At the DFT-r2SCAN level, a (120)-oriented CsRh3O6 surface in P-4 shows a surface formation energy of 0.72 J/m².
According to r2SCAN+rVV10, a (11-1)-oriented Li3BiMg2O6 surface in C2/m has a surface formation energy of 1.28 J/m².
According to r2SCAN+rVV10, a (20-23)-oriented RbScTe2 surface in P63/mmc has a surface formation energy of 0.48 J/m².
According to r2SCAN+rVV10, a (001)-oriented Rh2InAl surface in P4/mmm has a surface formation energy of 1.90 J/m².
At the DFT-r2SCAN level, the (100) surface of ZrPtGe in Pnma shows a surface formation energy of 2.12 J/m².
According to r2SCAN+rVV10, the (001) surface plane of NbSe (niobium monoselenide) in I41md has a surface formation energy of 1.19 J/m².
According to DFT-r2SCAN, a (110)-oriented Ba2Cu3Ag surface in Imm2 has a surface formation energy of 0.61 J/m².
According to DFT-r2SCAN, a (211)-oriented VPt8 surface in I4/mmm has a surface formation energy of 2.10 J/m².